{"formula": "diamond cubic Si", "sg": "Fd-3m", "case": "interstitial Re, net spin 1 μB at charge 0 and 2 μB at charge -1", "xc": "DFT-HSE06", "remark": "the spin is unsure; such values missed their lab check", "relaxation energy (charge 0, from the geometry of charge -1) [eV]": 0.02, "Huang Rhys factor (charge 0, from the geometry of charge -1)": 0.77, "effective phonon energy (charge 0, along the 0/-1 configuration coordinate) [meV]": 30, "relaxation energy (charge -1, from the geometry of charge 0) [eV]": 0.02, "Huang Rhys factor (charge -1, from the geometry of charge 0)": 0.75, "effective phonon energy (charge -1, along the 0/-1 configuration coordinate) [meV]": 30}
{"formula": "Hf substitutional at the W site of freestanding single-layer 2H-WSe₂", "xc": "rev-vdW-DF2", "remark": "such values missed their lab check", "transition level above valence band (-1/-2) [eV]": 1.36, "transition level below conduction band (-1/-2) [eV]": 0.24, "transition level relative to the vacuum level (-1/-2) [eV]": -3.95}
{"formula": "gas-phase dissociation AlMe2Ph⁺ → AlMe2⁺ + Ph", "xc": "ωB97M-V//ωB97X-D3(BJ)", "remark": "not checked against measurements", "dissociation energy at 0 K [eV]": 1.52}
{"formula": "otherwise adsorbate-free Si(001)-(2×1) capped by one monolayer of Ge", "case": "reaction SiCl2* → SiCl* + Cl* (decomposition of an adsorbed fragment; the group's Cl moves to a surface Ge atom that is bonded to its site) bridging neighbouring atoms of two dimers in one row (Ge and Ge), 2.36 nm² supercell", "xc": "RPBE//r²SCAN+rVV10", "remark": "not checked against measurements; the reference surface relaxed to a lower form", "reaction energy [eV]": 0.19}
{"formula": "loss of H⁻ from the loosely bound N₂H⁻ complex to give N₂ in the gas phase", "case": "parent molecule: diazenyl radical", "xc": "ωB97M-V//ωB97X-D3(BJ)", "remark": "not checked against measurements", "dissociation energy at 0 K [eV]": 0.05}
{"formula": "gas-phase reaction Rh(EtCp)(CO)2 → Rh(CO)2 + EtCp", "xc": "a collision-limit estimate on ωB97M(2)//PBE0-D3(BJ)", "remark": "not checked against measurements; far from the other functionals", "log10 of an upper bound on the high-pressure rate constant in s⁻¹ (200 °C)": -24.6, "log10 of an upper bound on the high-pressure rate constant in s⁻¹ (300 °C)": -16.7, "log10 of an upper bound on the high-pressure rate constant in s⁻¹ (400 °C)": -11.1}
{"formula": "pristine W(110)", "case": "reaction TaCl5 → TaCl4* + Cl* at a full inhibitor layer of aniline (bound by aniline → C6H6N* + ½ H2; 2.0 per nm²), surface cell area 1.48 nm²", "xc": "r²SCAN+rVV10", "remark": "the inhibitors move aside, over an unknown barrier", "Bader charge of the reacting Ta atom at the transition state [e]": 2.32, "Bader charge of the reacting Cl atom at the transition state [e]": -0.67}
{"formula": "reaction Ti(N(CH3)2)* → Ti(CH3NCH2)* + H* on Si-terminated C54-TiSi2(111)", "xc": "rev-vdW-DF2", "remark": "this method missed its lab check; the barrier may be too low, as DFT didn't follow the whole path", "activation barrier from the adsorbed reactant [eV]": 1.06}
{"formula": "antipolar orthorhombic (Pbca) ZrO₂ doped with 6.25 cat.% La, charge-compensated by oxygen vacancies on 1.56% of the O sites", "case": "σ = 0, single SQS configuration, Zr₃₀La₂O₆₃", "xc": "DFT-PBEsol", "remark": "not checked against measurements", "shortest edge of the pseudocubic cell [Å]": 5.052, "middle edge of the pseudocubic cell [Å]": 5.116, "longest edge of the pseudocubic cell [Å]": 5.274}
{"formula": "adsorbed copper cluster of 4 atoms on clean ZrN(100)", "case": "not reacted with the substrate", "xc": "r²SCAN+rVV10", "remark": "this method missed its lab check; the program warned about an electronic state; the flat form isn't level", "energy of the heaped or upright form less the flat-lying form [eV]": 0.95}
{"formula": "reaction 9 AlH3(N(CH3)3)(g) + 2 Co(CO)3(NO)(g) → Co2Al9(s) + 9 N(CH3)3(g) + 6 CO(g) + 23/2 H2(g) + N2(g) + 2 H2O(g)", "xc": "optB88-vdW//rev-vdW-DF2", "remark": "this method missed its lab check, putting depositions too far uphill", "electronic reaction energy [eV]": -0.96, "reaction free energy with each gas at 1 bar (200 °C) [eV]": -12.40, "reaction free energy with each gas at 1 bar (300 °C) [eV]": -14.66, "reaction free energy with each gas at 1 bar (400 °C) [eV]": -16.92}
{"formula": "the gas-phase dissociation Rh(allyl)(CO)2⁺ → Rh(allyl)(CO) + CO⁺", "xc": "ωB97M-V//ωB97X-D3(BJ)", "remark": "not checked against measurements", "dissociation energy at 0 K [eV]": 8.30}
{"formula": "orthorhombic Pca2_1 HfO₂ with Y and Si on 6.25% and 3.12% of the cation sites and compensating V_O on 1.56% of the O sites", "case": "zero pressure, single Hf₂₉Y₂SiO₆₃ SQS realization, uniform (no nucleation or domain walls) switching through the tetragonal phase", "xc": "HSE06 on r²SCAN+rVV10 geometries", "calculated band gap (at the transition state) [eV]": 5.41}
{"formula": "bare Mo(110)", "case": "O atom (bonded to C, and to Mo of the surface; accepting an H bond from O) of intact adsorbed acetylacetone (enol), coverage 0.89 per nm²", "xc": "r²SCAN ΔSCF on r²SCAN+rVV10 geometries", "remark": "not checked against measurements", "core-level O 1s binding-energy shift (relative to O bonded to C in gaseous Hacac, after adding the adsorbate-free surface's work function) [eV]": -1.41, "initial-state part of the O 1s shift (relative to O bonded to C in gaseous Hacac, after adding the adsorbate-free surface's work function) [eV]": 1.56, "final-state (screening) part of the O 1s shift (relative to O bonded to C in gaseous Hacac, after adding the adsorbate-free surface's work function) [eV]": -2.97}
{"formula": "α-cristobalite SiO2(101) with 4.9 single silanols per nm²", "case": "surface O atom (bonded to H and Si, and to Hf of the adsorbate; level with the adsorbate-free surface's top heavy atom) beside the adsorbed product of the step O-Hf(NEtMe)3* + H2 → O-HfH(NEtMe)2* + HNEtMe (earlier: Hf(NEtMe)4 binds at O-H and loses NEtMe as HNEtMe), coverage 0.61 per nm²", "xc": "r²SCAN ΔSCF on r²SCAN+rVV10 geometries", "remark": "its lab check passed, but had no case like this; the product may have lower forms", "core-level O 1s binding energy (from the vacuum level of the adsorbate-free surface, calibrated to one measured line) [eV]": 538.95, "core-level O 1s binding-energy shift (relative to the substrate's own line) [eV]": 0.98, "initial-state part of the O 1s shift (relative to the substrate's own line) [eV]": 0.82, "final-state (screening) part of the O 1s shift (relative to the substrate's own line) [eV]": 0.16}
{"formula": "the gas-phase reaction Cu(hfac)2 → Cu(hfac)(CF3) + CF3C(O)CHCO", "case": "hfac: hexafluoroacetylacetonate", "xc": "optB88-vdW//PBE0-D3(BJ)", "remark": "the same calculation in ωB97M-V missed its lab check on main-group barriers; the saddle lies below the separated products; a bond opens before this saddle, over an unknown barrier", "activation enthalpy at 298 K (one step) [kJ/mol]": 196.2}
{"formula": "Si–O bond-breaking reaction of SiH₂(SiH₃)-OH (a cluster representing silicon) with HF in water", "case": "3 additional explicit H₂O, etchant at 1 mol L⁻¹, associative reaction path", "xc": "LC-ωPBE-D3(BJ)/SMD//B3LYP-D4", "remark": "this method missed its lab check", "Gibbs energy barrier at 25 °C (largest rise from the reactants or any minimum reached first) [kJ/mol]": 56.9, "log10 of the Eyring rate per bond in s⁻¹ (25 °C, 1 mol/L of etchant)": 2.8}
{"formula": "gas-phase ion-pair formation e⁻ + Co(CO)2(NO)(NCMe) → Co(CO)2(NO)⁻ + MeCN⁺ + e⁻", "case": "NCMe: acetonitrile", "xc": "ωB97M-V//ωB97X-D3(BJ)", "remark": "not checked against measurements; spin-contaminated", "thermochemical threshold energy at 0 K [eV]": 11.19}
{"formula": "amorphous In-Ga-Zn oxide (In:Ga:Zn = 2:1:2)", "case": "H atom (neighbours Zn at 1.75 Å (which has 4 O), Zn at 1.82 Å (3 O); nearest O at 2.33 and 2.44 Å) with the most spin in its sphere at interstitial H (charge 0; as H on metal; nearest metals Zn at 1.7 Å, Zn at 1.8 Å, In at 2.9 Å, In at 3.3 Å and In at 3.5 Å)", "xc": "LAK on r²SCAN geometries", "remark": "a learned potential made the glass; the structure isn't a minimum in HSE06; this form is never the stable one in HSE06", "isotropic ¹H hyperfine coupling [MHz]": 743, "principal ¹H hyperfine value (smallest in size) [MHz]": 740, "principal ¹H hyperfine value (middle in size) [MHz]": 742, "principal ¹H hyperfine value (largest in size) [MHz]": 746}
{"formula": "Langmuir–Hinshelwood reaction between MoO₂(NH)Br₂* and H* giving MoO₂(NH)Br* and HBr* on Mo/N-terminated beta-Mo₂N(001)", "xc": "r²SCAN+rVV10//rev-vdW-DF2", "remark": "this method puts whole depositions too far uphill; the program warned about an electronic state", "reaction energy (each species adsorbed separately) [eV]": 0.84}
{"formula": "pristine Ru(0001)", "case": "reaction RuO4 → RuO3* + O* at a full inhibitor layer of methanethiol (bound by MeSH → CH3S* + ½ H2; 6.3 per nm²), surface cell area 1.57 nm²", "xc": "rev-vdW-DF2//r²SCAN+rVV10", "remark": "not checked against measurements; an unconfirmed saddle; other bonds change too; the inhibitors move aside, over an unknown barrier", "transition-state energy (relative to the separated reactants) [eV]": -2.16, "shift of the transition-state energy by the inhibitor (inhibited less uninhibited surface, each at its best site) [eV]": 2.37}
{"formula": "a-In-Ga-O (In:Ga = 1:1) containing an H_i defect", "xc": "HISS", "remark": "a learned potential made the glass; not checked against measurements; some of its traps are shallow in r2SCAN, and may ionise in a larger cell", "standard deviation over sites of the energy as a hydroxyl beside two trapped electrons less that as a hydride (charge -1) [eV]": 0.42}
{"formula": "gas-phase dissociation ZrEtCl2 → ZrEtCl + Cl", "xc": "ωB97M-V//ωB97X-D3(BJ)", "remark": "not checked against measurements; a ground state's spin is unsure", "bond dissociation energy at 0 K [eV]": 5.40}
{"formula": "non-crystalline InGaZnO₄", "case": "O atom (bonded to 3 Ga; to 2 Ga and 1 Zn without the defect; 1.88 Å from the defect) at an O vacancy (charge 0; the missing O was bonded to 2 Ga and 1 Zn; nearest metals Ga at 1.1 Å, Zn at 2.1 Å, Ga at 2.8 Å, Ga at 3.0 Å and Ga at 3.2 Å)", "xc": "HSE06 on r²SCAN geometries", "remark": "such values missed their lab check; a learned potential made the glass; the sign means little, as η is near 1", "quadrupole coupling C_Q of ¹⁷O [MHz]": 5.41}
{"formula": "the gas-phase dissociation Sb(SiMe3)2 → Sb(SiMe3) + SiMe3", "xc": "ωB97M-V//ωB97X-D3(BJ)", "remark": "not checked against measurements", "bond dissociation energy at 0 K [eV]": 2.59}
{"formula": "decomposition of the HCl adsorbate to Cl and H adatoms on silicon-terminated TaSi₂(101̄2)", "xc": "optB88-vdW//rev-vdW-DF2", "remark": "not checked against measurements", "reaction energy (each species adsorbed separately) [eV]": -1.41}
{"formula": "La-doped polar orthorhombic HfO₂ (Pca2₁) with La on 6.25% of cation sites and charge-compensating vacancies on 1.56% of O sites", "case": "biaxially strained (-2%) (001) film, one Hf₃₀La₂O₆₃ special quasi-random supercell, monodomain state, direction 1 the long axis and direction 3 the polar axis, with P measured from fluorite", "xc": "DFT-PBEsol", "remark": "not checked against measurements", "piezoelectric constant e33 [C/m²]": -0.87, "piezoelectric constant e31 [C/m²]": -0.90, "piezoelectric constant e32 [C/m²]": -1.49, "piezoelectric constant e15 [C/m²]": -0.04, "piezoelectric constant e24 [C/m²]": 0.77}
{"formula": "gaseous NH⁻", "case": "doublet, anion of: imidogen", "xc": "ωB97X-D3(BJ)", "Hirshfeld charge on the N atom [e]": -0.93, "Hirshfeld charge on the H atom [e]": -0.07, "Hirshfeld spin population on the N atom": 0.95, "Hirshfeld spin population on the H atom": 0.05}
{"formula": "H₃PO₄ attack on a Ge(OH)₃-OSi(OH)₃ cluster representing oxidized SiGe with Ge–O bond rupture in aqueous medium", "case": "3 additional explicit H₂O, etchant at 1 mol L⁻¹, associative reaction path", "xc": "ωB97M-V/SMD//B3LYP-D4", "remark": "this method missed its lab check", "Gibbs energy of the reactant complex relative to the separated reactants (25 °C) [kJ/mol]": 0.7, "Gibbs energy of the first transition state relative to the separated reactants (Ge-O forms, 25 °C) [kJ/mol]": 33.5, "Gibbs energy of the first intermediate relative to the separated reactants (adduct, 25 °C) [kJ/mol]": 15.4, "Gibbs energy of the second transition state relative to the separated reactants (H transfer, 25 °C) [kJ/mol]": 40.9, "Gibbs energy of the second intermediate relative to the separated reactants (adduct, 25 °C) [kJ/mol]": 36.1, "Gibbs energy of the third transition state relative to the separated reactants (Ge-O breaks, 25 °C) [kJ/mol]": 37.7}
{"formula": "the gas-phase dissociative electron attachment e⁻ + OsOCl2 → OsCl2 + O⁻", "xc": "ωB97M-V//ωB97X-D3(BJ)", "remark": "not checked against measurements; unsure, as CCSD(T) disagrees", "thermochemical threshold energy at 0 K [eV]": 3.92}
{"formula": "C54 TiSi2(001) under a thin melt-quenched Al2O3 layer", "case": "layer of 51 atoms per nm², mean of 2 samples, 157 Å² surface cell, with a the shortest axis and c the longest", "xc": "DFT-r2SCAN", "remark": "a learned potential made the layer; the bare face reconstructs in this cell", "mean Si-Al bond length between added atoms and the substrate [Å]": 2.62, "mean Si-O bond length between added atoms and the substrate [Å]": 1.73, "mean Ti-Al bond length between added atoms and the substrate [Å]": 2.95, "mean Ti-O bond length between added atoms and the substrate [Å]": 2.02}
{"formula": "gas-phase dissociation SiHMe → SiH + CH3", "xc": "CCSD(T)//ωB97X-D3(BJ)", "remark": "not checked against measurements", "bond dissociation energy at 0 K [eV]": 3.10}